Relaxed structures from a DFT study of I on C's site in B4C (Cm)

They can include metastable forms and reference structures, such as a clean host or a free molecule. Learned potentials proposed many of the starting structures, and made any amorphous part.

A periodic cell (B96C23I, charge +3), relaxed in r2SCAN with forces of up to 0.30 eV/Å left:
120
Lattice="-4.8622 0 8.8409 -8.7521 -5.594 -0.0004 8.7521 -5.594 0.0004" pbc="T T T"
B -4.385 -8.365 0.004
B 0.016 -5.596 0
B -4.384 -2.831 0.009
B 0.821 -9.734 0.481
B -3.451 -6.966 0.482
B 0.879 -7.028 0.529
B 5.207 -6.969 0.54
B -3.441 -4.226 0.484
B 0.88 -4.164 0.529
B 5.209 -4.224 0.538
B 0.82 -1.454 0.479
B -2.022 -9.285 1.334
B -1.967 -7.501 1.306
B -6.453 -6.497 1.261
B -6.453 -4.702 1.259
B -1.96 -3.688 1.304
B -2.02 -1.904 1.333
B -0.632 -10.268 1.39
B -0.563 -6.502 1.427
B 2.38 -6.506 1.364
B -0.56 -4.687 1.425
B 2.381 -4.693 1.361
B -0.633 -0.916 1.39
B 3.792 -7.512 1.477
B -4.941 -7.39 1.468
B -4.934 -3.807 1.479
B 3.791 -3.682 1.475
B 0.855 -9.717 2.219
B 0.855 -1.476 2.217
B -3.341 -6.962 2.261
B 0.937 -7.01 2.277
B 5.316 -6.968 2.283
B -3.319 -4.222 2.263
B 0.938 -4.182 2.277
B 5.315 -4.219 2.282
B -7.2 -5.6 2.544
B -4.352 -5.578 2.514
B -2.546 -8.403 2.81
B 1.816 -5.596 2.803
B -2.539 -2.779 2.812
B -4.332 -8.417 2.938
B -8.856 -5.595 2.853
B 0.021 -5.595 2.922
B -4.326 -2.771 2.943
C 1.069 -8.393 3.096
C -3.036 -5.59 3.066
C 5.447 -5.594 3.1
C 1.068 -2.8 3.093
B -0.275 -8.366 3.583
B 4.104 -5.593 3.573
B -0.273 -2.823 3.586
I -5.803 -5.591 3.991
C -1.608 -8.382 4.093
C 2.769 -5.593 4.085
C -1.605 -2.801 4.097
C -5.032 -8.489 4.434
B 1.904 -8.306 4.428
C -9.472 -5.592 4.379
C -0.674 -5.593 4.433
B 6.315 -5.594 4.424
B 1.903 -2.883 4.425
C -5.029 -2.697 4.437
B -2.397 -5.596 4.452
B -1.558 -9.747 4.946
B -1.555 -1.437 4.947
B -1.542 -7.032 4.971
B 2.82 -6.91 4.962
B 2.822 -4.277 4.962
B -1.546 -4.155 4.973
B -5.883 -7.269 5.093
B -5.878 -3.916 5.102
B -4.409 -9.349 5.805
B -4.365 -7.566 5.828
B -8.794 -6.495 5.758
B -0.049 -6.486 5.798
B -8.794 -4.693 5.755
B -0.049 -4.704 5.796
B -4.362 -3.626 5.836
B -4.407 -1.84 5.804
B -2.986 -10.291 5.862
B -7.395 -7.528 5.883
B 1.368 -7.444 5.874
B -2.997 -6.507 5.871
B -2.997 -4.683 5.871
B -7.394 -3.657 5.888
B 1.367 -3.742 5.874
B -2.985 -0.893 5.865
B -1.476 -9.764 6.695
B -1.481 -7.021 6.718
B 2.881 -6.943 6.71
B -1.483 -4.17 6.719
B 2.881 -4.242 6.708
B -1.474 -1.422 6.695
B -5.85 -7.006 6.756
B -5.848 -4.179 6.76
B -4.984 -8.426 7.244
B -9.35 -5.592 7.205
B -0.621 -5.595 7.238
B -4.983 -2.759 7.247
B -6.789 -8.424 7.346
B -11.152 -5.593 7.308
B -2.405 -5.596 7.346
B -6.789 -2.763 7.348
C -1.354 -8.405 7.535
C -5.705 -5.594 7.503
C 2.961 -5.593 7.529
C -1.355 -2.784 7.532
B -2.702 -8.382 7.991
B -7.048 -5.596 7.988
B 1.623 -5.599 8.02
B -2.702 -2.805 7.991
C -4.04 -8.382 8.505
C -8.388 -5.594 8.485
C 0.293 -5.597 8.549
C -4.039 -2.805 8.508
C -7.519 -8.416 8.812
C -11.931 -5.593 8.761
C -3.118 -5.595 8.828
B 3.844 -5.594 8.813
C -7.519 -2.771 8.813

A periodic cell (B96C23I, charge +1), relaxed in r2SCAN with forces of up to 0.23 eV/Å left:
120
Lattice="-4.8622 0 8.8409 -8.7521 -5.594 -0.0004 8.7521 -5.594 0.0004" pbc="T T T"
B 0.821 -9.741 0.491
B -3.512 -6.957 0.524
B 0.878 -7.021 0.512
B 5.207 -6.96 0.52
B -3.512 -4.244 0.527
B 5.211 -4.237 0.518
B 0.894 -4.143 0.482
B 0.825 -1.44 0.482
B -2.033 -9.304 1.321
B -1.996 -7.504 1.325
B -6.43 -6.497 1.261
B 2.4 -6.499 1.325
B -6.431 -4.687 1.263
B 2.417 -4.685 1.291
B -1.993 -3.686 1.324
B -2.033 -1.894 1.322
B -0.629 -10.276 1.392
B -4.965 -7.457 1.435
B 3.79 -7.508 1.43
B -0.552 -6.487 1.409
B -0.536 -4.654 1.389
B -4.962 -3.735 1.436
B 3.798 -3.686 1.426
B -0.627 -0.914 1.395
B 0.858 -9.724 2.226
B 1.012 -4.131 2.201
B 0.873 -1.45 2.223
B -3.407 -6.958 2.272
B 0.955 -6.988 2.254
B 5.301 -6.978 2.266
B -3.396 -4.257 2.285
B 5.3 -4.225 2.263
B -7.136 -5.588 2.577
B 1.896 -5.569 2.729
B -2.572 -8.415 2.768
B 0.175 -5.497 2.846
B -2.565 -2.797 2.775
B -4.36 -8.39 2.916
B -8.828 -5.594 2.861
B -4.354 -2.809 2.911
C -3.001 -5.618 3.005
C 1.018 -8.37 3.091
C 5.437 -5.602 3.083
C 1.059 -2.792 3.081
B -0.326 -8.356 3.604
B 4.103 -5.591 3.566
B -0.292 -2.853 3.573
B -1.665 -5.733 3.771
I -5.561 -5.597 3.857
C -1.676 -8.4 4.094
C 2.767 -5.58 4.076
C -1.635 -2.815 4.084
C -0.34 -5.319 4.341
C -5.076 -8.476 4.444
B 1.883 -8.324 4.416
C -9.489 -5.601 4.377
B 6.291 -5.605 4.412
B 1.891 -2.862 4.429
C -5.078 -2.707 4.42
B -2.978 -5.76 4.593
B -1.589 -9.767 4.941
B 2.782 -6.913 4.944
B -1.613 -4.207 4.912
B -1.587 -1.451 4.938
B -1.817 -7.054 4.965
B 2.793 -4.264 4.964
B -5.936 -7.199 5.08
B -5.926 -3.985 5.06
B -0.105 -6.472 5.721
B -4.455 -9.347 5.816
B -8.828 -6.501 5.754
B -8.824 -4.701 5.751
B -0.019 -4.68 5.771
B -4.426 -3.608 5.83
B -4.458 -1.839 5.789
B -3.02 -10.295 5.859
B -4.477 -7.584 5.905
B -7.426 -7.518 5.883
B 1.317 -7.451 5.85
B -3.069 -4.673 5.919
B -7.422 -3.67 5.869
B 1.357 -3.72 5.905
B -3.021 -0.899 5.855
B -3.174 -6.553 6.028
B -1.504 -9.77 6.688
B -1.512 -7.021 6.652
B 2.833 -6.941 6.698
B -5.89 -4.183 6.739
B -1.514 -4.183 6.672
B 2.845 -4.245 6.721
B -1.505 -1.43 6.686
B -5.916 -7.006 6.766
B -9.38 -5.598 7.205
B -0.655 -5.59 7.196
B -5.03 -2.75 7.233
B -5.049 -8.441 7.276
B -11.179 -5.597 7.306
B -2.44 -5.61 7.343
B -6.828 -2.77 7.337
B -6.826 -8.421 7.36
C -1.375 -8.389 7.501
C -5.749 -5.588 7.516
C 2.945 -5.6 7.536
C -1.365 -2.807 7.506
B -2.726 -8.381 7.967
B -7.089 -5.591 8.017
B 1.603 -5.6 8.006
B -2.713 -2.785 7.957
C -4.057 -8.389 8.505
C -8.433 -5.598 8.494
C 0.266 -5.597 8.502
C -4.051 -2.778 8.472
C -7.539 -8.408 8.817
B -0.512 -8.405 8.836
C -11.938 -5.589 8.764
B -4.852 -5.587 8.826
C -3.106 -5.59 8.809
B 3.843 -5.595 8.816
C -7.54 -2.786 8.81
B -0.505 -2.793 8.836

A periodic cell (B96C23I, charge -1), relaxed in r2SCAN with forces of up to 0.33 eV/Å left:
120
Lattice="-4.8622 0 8.8409 -8.7521 -5.594 -0.0004 8.7521 -5.594 0.0004" pbc="T T T"
B -4.413 -8.358 0.021
B 0.86 -1.493 0.44
B 0.827 -9.761 0.474
B 0.881 -7.046 0.486
B 5.202 -6.957 0.52
B -3.513 -4.234 0.53
B 0.87 -4.151 0.479
B 5.204 -4.224 0.525
B -3.513 -6.938 0.565
B -2.034 -9.293 1.327
B -6.434 -6.524 1.263
B 2.396 -6.509 1.299
B -6.436 -4.713 1.259
B 2.386 -4.693 1.31
B -2.002 -3.698 1.331
B -2.034 -1.9 1.314
B -0.629 -10.285 1.382
B -2.001 -7.494 1.361
B 3.786 -7.505 1.424
B -0.552 -6.521 1.404
B -0.559 -4.702 1.4
B -4.971 -3.736 1.443
B 3.785 -3.686 1.435
B -0.622 -0.935 1.368
B -4.966 -7.457 1.456
B 0.871 -9.753 2.214
B 0.987 -7.049 2.209
B 0.941 -4.201 2.235
B 0.859 -1.487 2.2
B 5.296 -6.971 2.262
B -3.425 -6.92 2.346
B -3.399 -4.231 2.285
B 5.301 -4.216 2.267
B -7.158 -5.624 2.575
B 1.863 -5.617 2.723
B -2.567 -8.402 2.791
B -8.839 -5.618 2.84
B -2.57 -2.779 2.774
B -4.358 -8.396 2.92
B 0.134 -5.674 2.853
B -4.362 -2.795 2.912
C 1.062 -8.404 3.068
C 5.431 -5.598 3.091
C -3.065 -5.527 3.089
C 1.022 -2.829 3.085
B -0.27 -8.391 3.6
B 4.089 -5.604 3.557
B -0.311 -2.874 3.624
I -5.576 -5.591 3.847
B -1.885 -5.592 4.016
C -1.61 -8.467 4.061
C 2.749 -5.609 4.058
C -1.662 -2.802 4.088
C -0.432 -5.81 4.325
C -5.078 -8.503 4.417
B 1.878 -8.327 4.421
C -9.489 -5.618 4.37
B 1.887 -2.879 4.41
C -5.079 -2.705 4.438
B -2.462 -0.024 4.421
B -3.211 -5.224 4.82
B -1.582 -9.783 4.934
B -1.461 -7.105 4.905
B 2.78 -4.29 4.944
B -1.573 -1.447 4.943
B -5.922 -7.225 5.047
B 2.772 -6.921 4.953
B -1.764 -4.119 5.02
B -5.946 -3.987 5.063
B -3.033 -6.604 5.735
B -8.814 -6.505 5.746
B -8.822 -4.707 5.743
B -0.086 -4.721 5.706
B -4.46 -9.39 5.791
B -4.389 -7.636 5.777
B -0.04 -6.539 5.77
B -4.491 -1.809 5.815
B -3.013 -10.313 5.857
B -7.411 -7.532 5.861
B 1.339 -7.467 5.881
B 1.323 -3.753 5.853
B -7.433 -3.67 5.865
B -4.477 -3.543 5.88
B -3.014 -0.913 5.875
B -3.031 -4.234 6.239
B -1.501 -9.77 6.683
B -5.867 -7.013 6.717
B -1.532 -6.993 6.651
B 2.814 -6.936 6.711
B 2.832 -4.251 6.698
B -5.896 -4.177 6.742
B -1.394 -4.102 6.696
B -1.478 -1.448 6.702
B -5.018 -8.446 7.219
B -9.368 -5.601 7.204
B -0.627 -5.605 7.179
B -6.818 -8.414 7.342
B -11.166 -5.61 7.307
B -2.44 -5.567 7.312
B -6.846 -2.77 7.347
B -5.097 -2.727 7.295
C -1.371 -8.385 7.499
C -5.74 -5.604 7.492
C 2.942 -5.59 7.533
B -2.796 -3.063 7.518
C -1.309 -2.777 7.541
B -2.721 -8.365 7.932
B -7.076 -5.602 8.01
B 1.603 -5.586 8.006
C -4.017 -2.814 8.431
C -4.05 -8.412 8.47
C -8.419 -5.593 8.502
C 0.275 -5.593 8.512
C -7.537 -8.386 8.834
B -0.521 -8.402 8.838
C -11.928 -5.615 8.758
B -4.854 -5.602 8.82
C -3.108 -5.61 8.797
B 3.851 -5.614 8.807
C -7.556 -2.783 8.813

A periodic cell (B96C23I, atomic moments summing to 0.6 μB), relaxed in r2SCAN with forces of up to 0.22 eV/Å left:
120
Lattice="-4.8622 0 8.8409 -8.7521 -5.594 -0.0004 8.7521 -5.594 0.0004" pbc="T T T"
B 0.826 -9.736 0.488
B -3.513 -6.955 0.53
B 0.877 -7.019 0.511
B 5.205 -6.961 0.52
B -3.511 -4.24 0.527
B 5.21 -4.238 0.514
B 0.892 -4.143 0.485
B 0.823 -1.438 0.486
B -2.033 -9.3 1.318
B -1.997 -7.499 1.333
B -6.435 -6.497 1.267
B 2.402 -6.5 1.325
B -6.433 -4.687 1.265
B 2.421 -4.688 1.287
B -1.991 -3.686 1.323
B -2.032 -1.895 1.322
B -0.628 -10.273 1.391
B -4.966 -7.459 1.437
B 3.789 -7.511 1.43
B -0.551 -6.482 1.415
B -0.533 -4.656 1.39
B -4.962 -3.735 1.435
B 3.799 -3.687 1.422
B -0.629 -0.912 1.395
B 0.856 -9.723 2.229
B 1.017 -4.136 2.205
B 0.868 -1.452 2.23
B -3.408 -6.95 2.283
B 0.958 -6.987 2.254
B 5.301 -6.981 2.265
B -3.393 -4.256 2.282
B 5.302 -4.225 2.26
B -7.139 -5.588 2.585
B 1.905 -5.569 2.724
B -2.573 -8.417 2.77
B -2.561 -2.799 2.775
B -4.359 -8.39 2.914
B -8.831 -5.598 2.86
B 0.184 -5.503 2.866
B -4.354 -2.809 2.909
C -2.994 -5.605 3.01
C 1.007 -8.366 3.096
C 5.437 -5.604 3.082
C 1.057 -2.792 3.083
B -0.339 -8.336 3.616
B 4.103 -5.588 3.565
B -0.281 -2.948 3.608
B -1.645 -5.759 3.786
I -5.544 -5.591 3.851
C -1.688 -8.428 4.098
C 2.77 -5.578 4.077
C -1.64 -2.842 4.084
C -5.075 -8.477 4.443
B 1.879 -8.321 4.418
C -9.494 -5.611 4.376
C -0.276 -5.326 4.357
B 1.894 -2.856 4.427
C -5.082 -2.707 4.421
B -2.463 -0.027 4.414
B -2.969 -5.671 4.601
B -1.597 -9.781 4.939
B -1.824 -7.046 4.926
B 2.783 -6.915 4.944
B -1.649 -4.255 4.896
B -1.584 -1.473 4.934
B 2.788 -4.26 4.964
B -5.924 -7.193 5.074
B -5.928 -3.983 5.062
B -0.082 -6.447 5.682
B -8.829 -4.703 5.748
B -4.459 -9.352 5.814
B -8.827 -6.503 5.751
B -0.034 -4.644 5.779
B -4.46 -1.846 5.793
B -3.024 -10.306 5.861
B -4.462 -7.588 5.899
B -7.417 -7.506 5.88
B 1.318 -7.439 5.851
B -3.112 -4.676 5.95
B -7.428 -3.666 5.868
B 1.349 -3.702 5.912
B -4.439 -3.615 5.861
B -3.02 -0.912 5.857
B -3.152 -6.569 6.018
B -1.506 -7.016 6.634
B -1.508 -9.771 6.687
B 2.833 -6.939 6.699
B -5.902 -4.178 6.746
B -1.508 -4.185 6.667
B 2.841 -4.239 6.72
B -1.503 -1.435 6.686
B -5.905 -7 6.762
B -9.382 -5.6 7.204
B -0.658 -5.603 7.188
B -5.041 -2.745 7.242
B -5.048 -8.437 7.275
B -11.179 -5.601 7.307
B -2.439 -5.601 7.338
B -6.833 -2.764 7.339
B -6.822 -8.411 7.36
C -1.365 -8.387 7.494
C -5.751 -5.586 7.52
C 2.942 -5.595 7.535
C -1.366 -2.808 7.51
B -2.732 -8.331 7.913
B -7.09 -5.594 8.024
B 1.59 -5.605 7.982
B -2.716 -2.795 7.952
C -4.051 -8.387 8.499
C -8.436 -5.598 8.494
C 0.263 -5.6 8.502
C -4.052 -2.776 8.475
C -7.539 -8.403 8.818
B -0.516 -8.406 8.833
C -11.939 -5.588 8.766
B -4.847 -5.585 8.826
C -3.101 -5.587 8.805
B 3.838 -5.592 8.818
C -7.545 -2.783 8.81
B -0.505 -2.792 8.837

A periodic cell (B96C23I, charge +2, atomic moments summing to 0.7 μB), relaxed in r2SCAN with forces of up to 0.29 eV/Å left:
120
Lattice="-4.8622 0 8.8409 -8.7521 -5.594 -0.0004 8.7521 -5.594 0.0004" pbc="T T T"
B 0.817 -9.744 0.488
B -3.518 -6.955 0.519
B 0.877 -7.031 0.511
B 5.205 -6.957 0.527
B -3.518 -4.24 0.522
B 5.206 -4.237 0.525
B 0.882 -4.149 0.494
B 0.82 -1.442 0.484
B -2.038 -9.306 1.324
B -2.008 -7.514 1.32
B -6.431 -6.5 1.259
B 2.389 -6.501 1.328
B -6.432 -4.69 1.258
B 2.392 -4.687 1.319
B -2.006 -3.68 1.321
B -2.037 -1.89 1.326
B -0.632 -10.276 1.393
B -4.971 -7.458 1.433
B 3.785 -7.503 1.435
B -0.567 -6.514 1.406
B -0.557 -4.651 1.388
B -4.97 -3.73 1.434
B 3.787 -3.688 1.435
B -0.631 -0.913 1.396
B 0.862 -9.73 2.222
B 0.966 -4.148 2.228
B 0.87 -1.455 2.221
B -3.419 -6.962 2.267
B 0.955 -7.014 2.25
B 5.296 -6.973 2.272
B -3.413 -4.238 2.274
B 5.294 -4.224 2.269
B -7.139 -5.593 2.568
B -2.576 -8.41 2.771
B 0.121 -5.556 2.847
B 1.868 -5.588 2.755
B -2.572 -2.792 2.777
B -4.365 -8.39 2.917
B -8.829 -5.594 2.862
B -4.362 -2.804 2.915
C -3.03 -5.602 2.99
C 1.039 -8.383 3.091
C 5.434 -5.598 3.089
C 1.053 -2.797 3.087
B -0.306 -8.395 3.582
B -1.637 -5.688 3.591
B 4.098 -5.594 3.57
B -0.296 -2.793 3.565
I -5.583 -5.592 3.866
C -1.651 -8.39 4.081
C 2.759 -5.587 4.077
C -1.634 -2.813 4.082
C -5.075 -8.475 4.436
B 1.889 -8.324 4.424
C -9.484 -5.597 4.379
B 6.296 -5.6 4.411
C -0.394 -5.445 4.413
B 1.892 -2.862 4.427
C -5.075 -2.707 4.427
B -2.946 -5.688 4.552
B -1.583 -9.759 4.943
B -1.713 -7.041 4.938
B -1.606 -4.186 4.922
B -1.583 -1.444 4.941
B 2.787 -6.915 4.953
B 2.795 -4.266 4.96
B -5.934 -7.198 5.073
B -5.927 -3.983 5.07
B -4.448 -9.35 5.806
B -8.822 -6.498 5.757
B -0.08 -6.491 5.772
B -8.819 -4.697 5.755
B -0.037 -4.677 5.797
B -4.426 -3.607 5.833
B -4.45 -1.837 5.795
B -3.016 -10.292 5.854
B -4.451 -7.582 5.86
B -7.421 -7.517 5.881
B 1.335 -7.455 5.867
B -3.062 -4.663 5.916
B -7.42 -3.668 5.878
B 1.358 -3.72 5.893
B -3.017 -0.896 5.854
B -3.116 -6.535 5.977
B -1.502 -9.767 6.687
B -1.509 -7.02 6.67
B 2.843 -6.941 6.706
B -5.887 -4.182 6.747
B -1.516 -4.173 6.684
B 2.852 -4.244 6.715
B -1.502 -1.425 6.686
B -5.899 -7.003 6.756
B -9.378 -5.595 7.207
B -0.643 -5.592 7.213
B -5.023 -2.752 7.24
B -5.028 -8.434 7.256
B -11.18 -5.594 7.304
B -2.436 -5.598 7.344
B -6.821 -2.769 7.346
B -6.818 -8.418 7.355
C -1.376 -8.387 7.504
C -5.748 -5.591 7.513
C 2.949 -5.595 7.535
C -1.372 -2.802 7.507
B -2.719 -8.404 7.985
B -7.093 -5.592 8.006
B 1.611 -5.598 8.02
B -2.717 -2.774 7.975
C -4.056 -8.391 8.501
C -8.433 -5.596 8.495
C 0.271 -5.595 8.512
C -4.055 -2.786 8.486
C -7.541 -8.407 8.816
B -0.512 -8.4 8.838
C -11.939 -5.591 8.761
B -4.866 -5.59 8.829
C -3.125 -5.594 8.814
B 3.843 -5.595 8.815
C -7.54 -2.783 8.814
B -0.509 -2.794 8.837

A periodic cell (B96C23I, charge -3), relaxed in r2SCAN with forces of up to 0.28 eV/Å left:
120
Lattice="-4.8622 0 8.8409 -8.7521 -5.594 -0.0004 8.7521 -5.594 0.0004" pbc="T T T"
B -4.38 -8.363 0.025
B 0.922 -7.055 0.436
B 0.824 -9.763 0.503
B 5.21 -6.952 0.515
B -3.497 -4.224 0.537
B 0.892 -4.185 0.47
B 5.225 -4.231 0.519
B 0.81 -1.48 0.527
B -3.489 -6.941 0.556
B -2.021 -9.307 1.337
B -1.961 -7.518 1.327
B -6.453 -6.549 1.313
B -0.508 -6.546 1.314
B 2.415 -6.508 1.258
B -6.449 -4.722 1.289
B -0.531 -4.713 1.318
B 2.398 -4.685 1.307
B -1.982 -3.672 1.318
B -2.035 -1.893 1.335
B -0.623 -10.29 1.411
B 3.792 -7.501 1.405
B -4.97 -3.737 1.436
B 3.803 -3.683 1.437
B -0.639 -0.924 1.416
B -4.941 -7.451 1.469
B 1.044 -7.088 2.136
B 0.973 -4.212 2.201
B 0.847 -9.746 2.269
B 5.282 -6.967 2.262
B -3.323 -6.906 2.308
B -3.393 -4.219 2.282
B 5.308 -4.21 2.271
B 0.777 -1.551 2.315
B -7.149 -5.647 2.612
B 1.839 -5.633 2.709
B -2.54 -8.409 2.809
B 0.091 -5.7 2.751
B -2.586 -2.754 2.821
B -4.34 -8.375 2.916
B -8.843 -5.616 2.891
B -4.373 -2.792 2.896
C -2.912 -5.527 3.006
C 0.976 -8.386 3.063
C 5.415 -5.589 3.103
C 0.845 -2.951 3.15
B 4.068 -5.588 3.556
B -1.408 -5.177 3.606
B -0.361 -7.895 3.68
I -5.506 -5.585 3.85
B -0.57 -3.554 3.769
C -1.689 -8.476 4.135
C -0.437 -6.419 4.117
C 2.732 -5.601 4.063
C -1.773 -2.711 4.153
C -5.08 -8.483 4.419
B 1.832 -8.314 4.396
C -9.505 -5.595 4.403
B 1.786 -2.896 4.411
C -5.089 -2.7 4.421
B 6.268 -5.6 4.451
B -2.763 -5.508 4.552
B -1.611 -9.777 4.94
B -1.718 -7.069 4.912
B 2.779 -6.929 4.945
B 2.756 -4.261 4.945
B -1.6 -1.423 4.945
B -5.941 -7.224 5.03
B -1.686 -4.085 4.996
B -5.944 -3.965 5.05
B -0.01 -6.384 5.676
B -4.464 -9.355 5.789
B -4.424 -7.581 5.817
B -8.836 -6.491 5.76
B -8.841 -4.692 5.756
B -0.123 -4.542 5.838
B -4.455 -1.844 5.803
B -3.029 -10.297 5.882
B -7.42 -7.502 5.866
B 1.335 -7.428 5.897
B -3.057 -6.515 5.89
B -3.123 -4.629 5.945
B -7.442 -3.653 5.864
B 1.314 -3.695 5.928
B -4.451 -3.611 5.866
B -3.024 -0.89 5.891
B -1.508 -9.761 6.698
B -5.886 -7.003 6.714
B -1.495 -6.997 6.655
B 2.847 -6.943 6.705
B -5.913 -4.172 6.727
B 2.843 -4.237 6.705
B -1.543 -4.134 6.747
B -1.506 -1.408 6.706
B -5.017 -8.432 7.228
B -9.381 -5.587 7.216
B -0.659 -5.556 7.169
B -5.042 -2.752 7.246
B -11.186 -5.594 7.333
B -2.427 -5.571 7.32
B -6.824 -2.765 7.344
B -6.8 -8.399 7.352
C -1.334 -8.383 7.508
C -5.746 -5.594 7.469
C 2.955 -5.593 7.54
C -1.372 -2.74 7.575
B -2.691 -8.358 7.909
B -7.07 -5.59 8.014
B 1.595 -5.606 7.957
B -2.723 -2.833 7.974
C -4.022 -8.437 8.452
C -8.412 -5.587 8.503
C 0.274 -5.591 8.492
C -4.066 -2.801 8.482
C -7.524 -8.4 8.824
B -0.505 -8.4 8.837
C -11.942 -5.619 8.797
B -4.826 -5.607 8.764
C -3.082 -5.613 8.762
B 3.84 -5.614 8.84
C -7.538 -2.769 8.816

A periodic cell (B96C23I, charge -2, atomic moments summing to 0.6 μB), relaxed in r2SCAN with forces of up to 0.29 eV/Å left:
120
Lattice="-4.8622 0 8.8409 -8.7521 -5.594 -0.0004 8.7521 -5.594 0.0004" pbc="T T T"
B -4.382 -8.363 0.023
B 4.356 -8.401 0.001
B 0.918 -7.056 0.436
B 0.816 -9.764 0.506
B 5.208 -6.952 0.52
B -3.499 -4.228 0.54
B 0.9 -4.186 0.457
B 5.224 -4.227 0.524
B 0.807 -1.477 0.524
B -3.49 -6.939 0.554
B -2.021 -9.306 1.339
B -1.963 -7.518 1.322
B -6.452 -6.545 1.306
B -0.514 -6.548 1.313
B 2.412 -6.51 1.26
B -6.45 -4.717 1.287
B -0.529 -4.706 1.303
B 2.399 -4.687 1.306
B -1.982 -3.669 1.31
B -2.037 -1.889 1.336
B -0.626 -10.289 1.413
B 3.791 -7.502 1.411
B -4.97 -3.738 1.441
B 3.804 -3.678 1.44
B -0.64 -0.921 1.416
B -4.941 -7.444 1.466
B 1.036 -7.086 2.138
B 0.976 -4.206 2.185
B 0.843 -9.741 2.269
B 5.282 -6.962 2.267
B -3.314 -6.9 2.309
B -3.387 -4.214 2.287
B 5.307 -4.206 2.276
B 0.78 -1.544 2.305
B -7.152 -5.643 2.602
B 0.083 -5.689 2.729
B 1.831 -5.633 2.711
B -2.535 -8.401 2.809
B -2.589 -2.752 2.82
B -4.338 -8.371 2.917
B -8.844 -5.613 2.892
B -4.374 -2.793 2.901
C -2.901 -5.518 3.018
C 0.987 -8.382 3.066
C 5.415 -5.584 3.104
C 0.843 -2.944 3.132
B 4.068 -5.593 3.555
B -1.359 -5.12 3.607
B -0.332 -7.881 3.684
B -0.593 -3.496 3.688
I -5.518 -5.59 3.852
C -1.669 -8.465 4.131
C 2.729 -5.606 4.059
C -0.438 -6.394 4.162
C -1.771 -2.694 4.16
C -5.086 -8.486 4.414
B 1.844 -8.319 4.397
C -9.502 -5.592 4.404
B 6.269 -5.589 4.448
B 1.778 -2.901 4.402
C -5.084 -2.703 4.425
B -2.713 -5.523 4.54
B -1.598 -9.772 4.938
B -1.705 -7.094 4.944
B 2.775 -6.93 4.948
B 2.758 -4.268 4.939
B -1.6 -1.405 4.947
B -5.952 -7.232 5.029
B -1.695 -4.061 5.005
B -5.942 -3.973 5.051
B -0.031 -6.433 5.721
B -4.463 -9.355 5.787
B -4.432 -7.58 5.814
B -8.837 -6.492 5.762
B -8.837 -4.694 5.761
B -0.123 -4.58 5.846
B -4.457 -1.84 5.8
B -3.026 -10.29 5.879
B -7.433 -7.516 5.862
B 1.335 -7.451 5.903
B -3.063 -6.507 5.886
B -3.099 -4.625 5.949
B -7.437 -3.662 5.868
B 1.318 -3.717 5.904
B -4.448 -3.611 5.854
B -3.026 -0.882 5.889
B -1.506 -9.763 6.698
B -5.896 -7.012 6.711
B -1.503 -7.007 6.677
B 2.843 -6.946 6.707
B -5.906 -4.179 6.728
B 2.842 -4.245 6.7
B -1.554 -4.139 6.734
B -1.508 -1.408 6.704
B -5.023 -8.438 7.223
B -9.38 -5.588 7.219
B -0.652 -5.562 7.18
B -5.037 -2.755 7.243
B -6.811 -8.41 7.345
B -11.187 -5.592 7.333
B -2.426 -5.598 7.321
B -6.822 -2.773 7.347
C -1.354 -8.389 7.518
C -5.747 -5.602 7.462
C 2.951 -5.596 7.541
C -1.369 -2.755 7.563
B -2.704 -8.392 7.944
B -7.072 -5.591 8.006
B 1.602 -5.599 7.992
B -2.722 -2.811 7.973
C -4.041 -8.438 8.457
C -8.411 -5.586 8.504
C 0.272 -5.589 8.502
C -4.063 -2.797 8.479
C -7.526 -8.401 8.822
C -11.945 -5.617 8.794
B -4.831 -5.61 8.758
C -3.087 -5.618 8.762
B 3.84 -5.613 8.838
C -7.54 -2.769 8.816
